Within MACE-MPA-0 (machine-learned potential), the (11-20) surface of hexagonal WO3 (P6/mmm) (12.4 Å film) is found to have a surface energy per unit area of 1.33 J/m².
Within WC, the (110) face of Al2CoRh (P4/mmm, tetragonal) (8.3 Å thick) (remark: doubtful: it includes the strain energy of another functional's geometry) is found to have a surface energy per unit area of 2.28 J/m².
Within SevenNet-0 (machine-learned potential), the (10-10) face of Li5Mg (P-62m, hexagonal) (4.6 Å thick) is found to have a surface energy per unit area of 0.40 J/m².
Within PBE+D3, the (100) surface of CsRbO2 (Imm2) (10.5 Å film) (remark: doubtful: it includes the strain energy of another functional's geometry) is found to have a surface energy per unit area of 0.52 J/m².
Within PET-MAD-S 1.6 (machine-learned potential), the (10-10) face of InTl (R-3m, rhombohedral) (6.0 Å thick) is found to have a surface energy per unit area of 0.33 J/m².
The (0001) face of α-gallium(III) oxide (13.4 Å thick) was studied in DFT (PBEsol), where its surface energy per unit area equals 1.11 J/m².
Within PET-OMat-S (machine-learned potential), the (100) surface of RuPt (Pmn21) (6.8 Å film) is found to have a surface energy per unit area of 2.45 J/m².
The (100) face of ordered Ga0.4Al0.6As (I-4m2, tetragonal) (8.1 Å thick) was studied in PET-MAD-S 1.6+D3(BJ) (machine-learned potential), where its surface energy per unit area equals 0.92 J/m².